Relaxed structures from a DFT study of an ordered monolayer of the carboxylic acid C12H24O2 (R-COOH → RCOO* + H*, R = undecyl, H* on a surface anion) on bare AlN(10-10)

They can include metastable forms, forms that only their symmetry keeps from distorting, and reference structures, such as a clean host or a free molecule. Many lattices were held, and may come from another functional. Learned potentials proposed many of the starting structures, and made any amorphous part.

A slab (40 Al, 24 C, 48 H, 40 N and 4 O atoms), relaxed in rev-vdW-DF2 with the first 40 atoms held:
156
Lattice="-13.2937 -1.4621 0 -0.3952 -5.8486 0 0 0 42" pbc="T T F"
N -5.389 -6.379 1
N -13.207 -4.917 1
N -2.651 -4.917 1
N -10.469 -3.455 1
N -7.731 -1.993 1
Al -12.383 -6.46 1.201
Al -9.645 -4.998 1.201
Al -6.907 -3.536 1.201
Al -4.17 -2.074 1.201
Al -1.432 -0.612 1.201
N -10.665 -6.383 1.84
Al -4.295 -5.133 1.763
N -7.927 -4.92 1.84
Al -12.113 -3.671 1.763
Al -1.557 -3.671 1.763
N -5.19 -3.458 1.84
Al -9.376 -2.209 1.763
N -13.008 -1.996 1.84
N -2.452 -1.996 1.84
Al -6.638 -0.747 1.763
N -4.031 -5.627 3.64
N -11.849 -4.165 3.64
N -1.293 -4.165 3.64
N -9.112 -2.703 3.64
N -6.374 -1.241 3.64
Al -10.961 -5.829 3.68
Al -0.405 -5.829 3.68
Al -8.223 -4.367 3.68
Al -5.485 -2.905 3.68
Al -2.747 -1.443 3.68
N -12.045 -7.092 4.535
Al -5.674 -5.846 4.512
N -9.308 -5.63 4.535
Al -2.936 -4.384 4.512
N -6.57 -4.168 4.535
Al -10.754 -2.921 4.512
Al -0.198 -2.921 4.512
N -3.832 -2.706 4.535
Al -8.017 -1.459 4.512
N -1.094 -1.244 4.535
N -5.396 -6.35 6.331
Al -9.588 -5.101 6.344
N -13.22 -4.899 6.326
N -2.673 -4.898 6.335
N -10.487 -3.427 6.349
Al -4.111 -2.184 6.345
N -7.735 -1.976 6.327
Al -12.325 -6.576 6.351
Al -6.835 -3.656 6.351
Al -1.376 -0.722 6.354
Al -7.037 -6.566 7.213
N -10.665 -6.349 7.246
N -7.951 -4.896 7.24
Al -12.157 -3.645 7.224
Al -1.578 -3.643 7.223
N -5.188 -3.438 7.244
Al -9.376 -2.173 7.211
N -13.02 -1.971 7.228
N -2.485 -1.967 7.241
Al -4.303 -5.12 7.264
N -1.288 -4.169 9
N -6.355 -1.247 8.999
Al -11.002 -5.859 9.068
N -4.041 -5.642 9.128
Al -8.157 -4.368 9.064
N -11.864 -4.19 9.082
Al -5.504 -2.95 9.059
N -9.089 -2.712 9.07
Al -2.692 -1.443 9.078
Al -0.013 -0.005 9.092
Al -10.836 -2.79 9.653
N -12.044 -7.096 9.891
Al -5.756 -5.775 9.905
N -9.296 -5.655 9.894
Al -2.877 -4.405 9.922
N -6.57 -4.157 9.918
Al -0.289 -2.857 9.904
N -3.81 -2.753 9.911
Al -7.967 -1.456 9.877
N -1.09 -1.24 9.892
H -9.426 -5.393 10.883
H -3.951 -2.44 10.882
O -0.288 -3.564 11.645
O -2.316 -4.58 11.689
O -7.514 -1.586 11.658
O -5.428 -0.683 11.657
C -1.151 -4.339 12.181
C -6.387 -1.325 12.215
H -13.02 -2.409 12.339
H -5.562 -3.755 12.671
H -11.703 -1.299 12.728
C -12.616 -1.764 13.139
H -11.55 -4.328 13.317
H -4.225 -2.794 13.338
C -0.756 -5.051 13.444
C -5.265 -3.119 13.527
C -6.181 -1.879 13.59
H -1.653 -5.502 13.89
H -10.284 -3.209 13.871
H -4.264 -5.605 13.978
H -7.164 -2.159 13.996
H -0.328 -4.318 14.151
C -11.245 -3.68 14.162
H -5.729 -1.112 14.238
C -12.306 -2.596 14.38
H -10.233 -6.303 14.473
H -13.239 -3.08 14.732
C -5.339 -3.93 14.822
C -4.247 -4.993 14.901
H -3.268 -4.48 14.899
H -6.339 -4.4 14.897
H -9.007 -5.191 15.109
H -11.979 -1.932 15.205
H -2.811 -1.649 15.184
C -10 -5.636 15.327
C -11.052 -4.529 15.421
H -12.023 -4.987 15.691
H -5.256 -3.252 15.692
H -8.656 -2.395 15.777
C -4.32 -5.906 16.128
C -2.786 -1.078 16.135
H -1.822 -0.533 16.13
H -4.901 -0.582 16.157
H -10.795 -3.863 16.269
H -1.588 -3.534 16.27
H -7.475 -1.265 16.465
C -9.929 -6.454 16.62
C -8.477 -1.709 16.629
H -10.921 -6.907 16.81
H -4.282 -5.295 17.051
H -7.614 -4.309 17.069
C -1.583 -3.009 17.247
H -13.599 -6.912 17.263
H -3.723 -2.65 17.305
H -0.652 -2.409 17.259
C -2.784 -2.062 17.305
H -9.745 -5.769 17.47
H -6.424 -3.214 17.78
C -7.431 -3.645 17.935
C -8.464 -2.518 17.928
H -9.471 -2.948 18.1
C -13.591 -6.42 18.255
H -12.678 -5.796 18.275
H -2.773 -1.504 18.261
H -2.442 -4.662 18.356
C -1.522 -4.047 18.367
H -8.274 -1.839 18.782
H -6.7 -5.286 19.184
C -7.439 -4.469 19.222
H -12.221 -2.265 19.237
H -1.509 -3.534 19.348
H -0.704 -0.831 19.332
H -8.429 -4.921 19.397
C -13.116 -1.632 19.351
H -7.202 -3.842 20.097
H -13.467 -7.016 20.35
